wurtzite gallium nitride, Rh<sub>Ga</sub> defect, charge 0, spin 1, about C3v symmetry, nucleus: Ga with 4 N at 1.94 to 1.96 Å, 3.15 Å from the atom with the most spin, mean of 3 alike; PBEsol on HSE06 geometries (remark: the isotropic part lacks core polarization); ⁶⁹Ga isotropic hyperfine coupling -11.9 MHz; anisotropic part (A∥ − a<sub>iso</sub>)/2 of the ⁶⁹Ga hyperfine interaction 0.58 MHz